At the r2SCAN level, MgCs<sub>2</sub>H<sub>4</sub> in I4/mmm, tetragonal shows an electronic dielectric constant of 3.38, a vibrational part of the static dielectric constant of 5.79, a refractive index n of 1.84, an optical birefringence of 0.057, a below-gap reflectance of 0.087 and an optical polarizability of 14.4 Å³ per formula unit. According to r²SCAN+U and HSE06, Fe<sub>2</sub>Ba<sub>3</sub>Ge<sub>4</sub>O<sub>14</sub> in C2, monoclinic (remark: signs depend on the cell's orientation) has a piezoelectric strain constant d14 of -1.7 pC/N, a piezoelectric strain constant d16 of -7.7 pC/N, a piezoelectric strain constant d21 of -12.8 pC/N, a piezoelectric strain constant d22 of 28.9 pC/N, a piezoelectric strain constant d23 of -9.8 pC/N and a piezoelectric strain constant d25 of 22.3 pC/N.